Simulation summary

With PBEsol on HSE06 geometries, we obtain for the Y(In) defect in c-indium oxide (charge +1, spin 1/2, on the In site with 6 O at a mean 2.19 Å, about C2 symmetry, nucleus: In with 6 O at 2.16 to 2.24 Å, 2.24 Å from the atom with the most spin, mean of 2 alike) (remark: the isotropic part lacks core polarization) an isotropic hyperfine coupling constant a_iso for ¹¹⁵In of -48.0 MHz and a ¹¹⁵In dipolar hyperfine coupling T (A∥ = A_iso + 2T) of -0.91 MHz.